Task: estimate the HSE06 ΔSCF on r²SCAN+rVV10 geometries result for a C atom (in C2H5S; bonded to 3 H and C) of the adsorbed product of the step OH* + EtSH → SEt* + H2O on amorphous SiO2 with 4.1 OH per nm² (coverage 0.69 per nm²) (remark: its lab check passed, but had no case like this; one small patch, and a learned potential made the glass; the surface is metastable, as it has a lower form; the product may have lower forms).
Answer: core-level C 1s binding energy (from the vacuum level of the adsorbate-free surface, calibrated to one measured line) 290.42 eV